transition-state theory on rev-vdW-DF2//r2SCAN+rVV10 gives dicarbonyl(cyclopentadienyl)(ethyl)ruthenium adsorbed on model SiOCH: methylated a-SiO2, 2.8 Si-CH3 nm⁻², 1.4 OH nm⁻² (surface cell area 1.45 nm²) (remark: not checked against measurements; one patch of a glass that a learned potential made; the slab may have a lower form) an E_a(molecular desorption, 250 °C) in the Arrhenius rate law of 0.58 eV, a log10[k_des,mol (s⁻¹)] at 150 °C of 11.4 and a log10[k_des,mol (s⁻¹)] at 250 °C of 12.8.